{"compound": "PbCd₃Zn₈Te₁₂", "space_group": "P1", "method": "HSEsol", "V/N [Å³ per atom]": 30.6}
{"compound": "NaMn6(P3O10)(P2O7)2", "space_group": "P21/m", "method": "r2SCAN+U", "ΔH_f [eV atom⁻¹]": -2.47}
{"compound": "Hg2ZnTeSe2", "space_group": "Cmc21", "method": "r2SCAN+rVV10", "density [g cm⁻³]": 7.30, "formation energy ΔE_cp relative to the most competing phases [meV per atom]": 55, "cohesive energy (E_coh) [eV atom⁻¹]": 2.19}
{"compound": "K₂SnTe₅", "space_group": "I4/mcm", "method": "an optimally tuned hybrid with spin-orbit coupling", "calculated VBM–CBM gap [eV]": 1.06}